Simulation summary

- monoclinic hafnium oxide (P2₁/c), S_O-S_O associate, net charge +1, electron spin 1/2, host O sites with 3 bonds to Hf averaging 2.08 Å and 3 averaging 2.08 Å, symmetry close to C1: r2SCAN on HSE06 geometries (remark: this charge is never the stable one) sum of Hf atomic spin populations 0.09 electrons, sum of O atomic spin populations 0.16 electrons, sum of S atomic spin populations 0.75 electrons
- HZO (Pc), Sb_Hf, polar o-phase, (001) planes stacked Hf/Zr/Hf/Zr, q = 0, spin state S = 1/2, local symmetry ~C1: HSE (remark: this charge is never the stable one) sum of Hf atomic spin populations 0.02 electrons, sum of O atomic spin populations 0.61 electrons, sum of Sb atomic spin populations 0.34 electrons, sum of Zr atomic spin populations 0.03 electrons